Simulation summary

PBE gives a B3 TiC(1 1 0) slab (d_slab = 14.9 Å) an electron affinity of 3.36 eV. rVV10 gives a freestanding sheet of InCr3O4Cl4 (space group Pmm2, No. 25) (2L) (remark: doubtful) an electron affinity of 4.79 eV. HSEsol gives the (100) surface of GeSiN2O (space group P21) (14.4 Å film) an electron affinity of 3.26 eV. LDA gives a neutral Sn-on-Pb antisite in a sheet of SnPbSSe (36-atom cell) (remark: doubtful) an electron affinity of 3.68 eV.